Computed values

* intermetallic MnCoNi2 (P4/mmm), substitutional vanadium on the Mn site, substituted fraction x = 1/8: r²SCAN+rVV10 (remark: doubtful: it includes the strain energy of another functional's geometry) substitution energy E_sub 0.23 eV